Simulation summary

Compound & System & Method & Remark & ΔE_sol (reactant α-cristobalite, product m-ZrO2) [eV per Si] \\
\hline
m-ZrO2 (-111) slab in vacuum (P21/c, 6 cation layers) & with 2 H2O taken up on each face, doped with 1 Si for Zr per 44 Å² cell, dopants in the middle layers & LDA on r2SCAN+rVV10 geometries & not checked against measurements & 1.932 \\